Formula  Symmetry  Case  Theory  Remark  Result
1T-VSe2  P-3m1  +2% uniaxial strain along [0001]  r²SCAN+D3(BJ)  -  density of states within about 0.2 eV of the Fermi level 0.515 states/eV per atom; mean Fermi velocity 1.760 10⁵ m/s; spin polarisation near the Fermi level 83.96 %; largest spin moment on one atom 1.304 μB; energy relative to the unstrained cell 0.866 meV/atom; uniaxial stress, positive in tension 0.657 GPa
Hf<sub>2</sub>TiAlC<sub>4</sub>  No. 47  -  optPBE-vdW  -  density of states within about 0.2 eV of the Fermi level 0.342 states/eV per atom
TaRu2Al  Fm-3m  on the lattice of TaCo2Al  WC  -  density of states within about 0.2 eV of the Fermi level 0.057 states/eV per atom
Ru<sub>2</sub>N  No. 194  -  DFT-LDA  -  density of states within about 0.2 eV of the Fermi level 0.862 states/eV per atom
PtNO<sub>2</sub>F<sub>6</sub>  No. 65  pressurized to 2 GPa  TM  -  density of states within about 0.2 eV of the Fermi level 0.586 states/eV per atom; spin polarisation near the Fermi level -82.42 %; largest spin moment on one atom 0.467 μB
InBSb<sub>2</sub>  No. 115  -  vdW-DF-cx  -  density of states within about 0.2 eV of the Fermi level 0.108 states/eV per atom
MoRu3  Pmmn  -  HSE  -  density of states within about 0.2 eV of the Fermi level 0.751 states/eV per atom
Nb8Ag  I4/mmm  +0.5% biaxial strain in the (001) plane  HSE  -  density of states within about 0.2 eV of the Fermi level 0.769 states/eV per atom; energy relative to the unstrained cell 0.676 meV/atom; mean in-plane stress, positive in tension 1.123 GPa
copper aluminum ditelluride (CuAlTe<sub>2</sub>)  No. 160  uniaxial ε_[1-100] = +4.5%, ε<sub>⊥</sub> = 0  r²SCAN-L  -  density of states within about 0.2 eV of the Fermi level 0.100 states/eV per atom; energy relative to the unstrained cell 13.67 meV/atom; uniaxial stress, positive in tension 3.546 GPa
BaCa<sub>3</sub>Zn<sub>2</sub>  No. 99  -  PBEsol+U+SOC  -  density of states within about 0.2 eV of the Fermi level 0.847 states/eV per atom
PdAlO<sub>2</sub>  No. 194  -  HSE  -  density of states within about 0.2 eV of the Fermi level 0.076 states/eV per atom
In2Te  R-3m  at 8 GPa  GGA-PBEsol  -  density of states within about 0.2 eV of the Fermi level 0.330 states/eV per atom
SrIrGe<sub>2</sub>  No. 166  +2.25% equibiaxial strain in (0001), other strain components zero  r²SCAN  -  density of states within about 0.2 eV of the Fermi level 0.652 states/eV per atom; mean Fermi velocity 3.993 10⁵ m/s; energy relative to the unstrained cell 17.18 meV/atom; mean in-plane stress, positive in tension 5.684 GPa
BAl4Sb3As2  R3m  -  optB88-vdW  -  density of states within about 0.2 eV of the Fermi level 0.061 states/eV per atom
HfZrTi<sub>2</sub>N<sub>4</sub>  No. 139  -  WC  -  density of states within about 0.2 eV of the Fermi level 0.399 states/eV per atom
BaPtAlSn<sub>2</sub>  No. 44  at the lattice parameters of BaPtInSn<sub>2</sub>  GGA-PBEsol  -  density of states within about 0.2 eV of the Fermi level 0.399 states/eV per atom
NiCu3Ag2  P-3m1  -  HSE  -  density of states within about 0.2 eV of the Fermi level 0.328 states/eV per atom
SnPbGe<sub>3</sub>Si<sub>3</sub>  No. 6  +2% equibiaxial strain in (001), other strain components zero  r²SCAN+SOC  -  density of states within about 0.2 eV of the Fermi level 0.043 states/eV per atom
AlB<sub>3</sub>P<sub>2</sub>As<sub>2</sub>  No. 156  under biaxial strain of +2% in the (0001) plane  WC+SOC  -  density of states within about 0.2 eV of the Fermi level 0.100 states/eV per atom
Hf<sub>3</sub>TiC<sub>4</sub>  No. 47  -  HSE  -  density of states within about 0.2 eV of the Fermi level 0.091 states/eV per atom
Y2BiO2  I4/mmm  -  DFT-LDA  -  density of states within about 0.2 eV of the Fermi level 0.122 states/eV per atom
diniobium nitride (Nb<sub>2</sub>N)  No. 136  -  GGA-PBEsol  -  density of states within about 0.2 eV of the Fermi level 0.709 states/eV per atom
HfNb<sub>2</sub>Si<sub>2</sub>C<sub>5</sub>  No. 156  -  r²SCAN+D3(BJ)-ATM  -  density of states within about 0.2 eV of the Fermi level 0.330 states/eV per atom
InB<sub>3</sub>P<sub>2</sub>As<sub>2</sub>  No. 156  -  r²SCAN+D3(BJ)-ATM+SOC  -  density of states within about 0.2 eV of the Fermi level 0.159 states/eV per atom
In<sub>3</sub>B<sub>2</sub>As<sub>4</sub>Sb  No. 160  -  DFT-LDA  doubtful  density of states within about 0.2 eV of the Fermi level 0.059 states/eV per atom
cubic titanium carbide  -  uniaxial strain ε = +0.75% along [001]  r²SCAN  -  density of states within about 0.2 eV of the Fermi level 0.128 states/eV per atom; Drude plasma energy (mean over directions) 3.816 eV; Drude plasma energy (in the basal plane) 3.809 eV; Drude plasma energy (along c) 3.828 eV; resistivity times mean free path, ρλ (mean over directions) 23.35 10⁻¹⁶ Ω m²; resistivity times mean free path, ρλ (in the basal plane) 23.39 10⁻¹⁶ Ω m²
Ta<sub>4</sub>RhCu  No. 65  -  r²SCAN  -  density of states within about 0.2 eV of the Fermi level 0.892 states/eV per atom
Co6SiGe2  P-62m  -  GGA-PBEsol  -  density of states within about 0.2 eV of the Fermi level 1.351 states/eV per atom; spin polarisation near the Fermi level -56.71 %; shear modulus (Hill average) 81.92 GPa; Young's modulus (Hill average) 216.9 GPa; elastic constant C11 345.4 GPa; elastic constant C12 207.2 GPa
MnCoPtNi  No. 47  -  WC  -  density of states within about 0.2 eV of the Fermi level 1.280 states/eV per atom; mean Fermi velocity 2.591 10⁵ m/s; spin polarisation near the Fermi level -10.11 %; largest spin moment on one atom 3.237 μB
TaSi  No. 63  -  optB88-vdW  -  density of states within about 0.2 eV of the Fermi level 0.538 states/eV per atom
V<sub>5</sub>Pb  No. 65  -  r²SCAN  -  density of states within about 0.2 eV of the Fermi level 0.862 states/eV per atom
AlLaPt  P4/nmm  -  BLYP  -  density of states within about 0.2 eV of the Fermi level 0.646 states/eV per atom